{"compound": "Ag2TeS3", "space_group": "Cc", "method": "r²SCAN+rVV10", "formation energy per atom [eV atom⁻¹]": -0.09}